| Formula | Case | Theory | Remark | ⁹⁵Mo hyperfine A-tensor eigenvalue with the smallest absolute value [MHz] | Middle-magnitude principal component of the molybdenum-95 hyperfine interaction [MHz] | ⁹⁵Mo principal hyperfine coupling constant of largest magnitude [MHz] | ⁹⁵Mo isotropic HFCC due to spin polarization of the core electrons [MHz] |
|---|---|---|---|---|---|---|---|
| m-hafnia | interstitial molybdenum, charge -1, spin 1/2, about C1 symmetry, nucleus: Mo with 5 O at 2.12 to 2.36 Å and 3 Hf at 2.53 to 2.82 Å, part of the defect and with the most spin | DFT-HSE06 | transition-metal guests' couplings missed their lab check; the orbital term is left out, and may be large | 34.7 | 54.6 | 123 | 16.3 |